Simulation summary

[SOGGA] orthorhombic AlIn₂Sb₃(1 0 0) (Pmmn), d_slab = 7.5 Å: vacuum work function = 4.00 eV
[GGA-PBEsol] Pb2SeTe (P2/m), (110) surface, 7.7 Å film: electron affinity χ = 4.16 eV
[HSE12] hexagonal Ag₆Sr₂Ba (P6/mmm), neutral Ag self-interstitial, periodic cell with 27 atoms: density of electronic states g(E) within roughly 0.4 eV on either side of the Fermi level = 0.330 states/eV per atom
[DD-r2SCANH] monoclinic Cd₂Nb₂O₇ (cadmium niobate) (C2/m): absorption edge at α = 10 μm⁻¹ = 5.984 eV, reflectivity at 589 nm = 9.437 %, refractive index at a wavelength of 589 nm = 1.887, 589 nm extinction coefficient = 0.000, refractive index at a wavelength of 193 nm = 2.501, 193 nm extinction coefficient = 0.512
[GGA-PBEsol] CaZnTeO5 (C2/c), (010) surface, 9.2 Å film: VBM depth below vacuum = 6.39 eV
[HSE] Ga4Se3Te3 (Cm), (010) surface, 6.1 Å film: surface energy σ = 0.31 J/m²
[HSE] In6Al2P7Sb (R3m): theoretical maximum gap around the Fermi energy = 0.207 eV, theoretical HOMO-LUMO energy gap ΔEHL = 0.207 eV
[GGA-PBEsol] tetragonal TiHf₄CN₄ (I4/m), neutral C on the N site, periodic cell with 30 atoms: density of electronic states g(E) within roughly 0.4 eV on either side of the Fermi level = 0.295 states/eV per atom
[HSE] HoOF (R-3m), (0001) surface, 6.3 Å film (remark: doubtful: it includes the strain energy of another functional's geometry): surface energy σ = 1.02 J/m²
[r2SCAN+D3(BJ)] monoclinic BiBr₃ (bismuth tribromide) (P2₁/c), two-dimensional structure, 1 ML: VBM depth below vacuum = 7.47 eV
[PBEsol+DMFT] tetragonal Pd₆PtCr (P4/mmm), neutral vacant Pd site (site 1 of 2), periodic cell with 32 atoms: max. long-lived d moment (PM state) = 4.285 μ_B, maximum instantaneous local moment of a d shell = 4.382 μ_B
[GGA-PBEsol] rhombohedral TiCaSb₂ (R3m), substitutional Ag impurity at the Ca site, site fraction 1/7: density of electronic states g(E) within roughly 0.4 eV on either side of the Fermi level = 0.505 states/eV per atom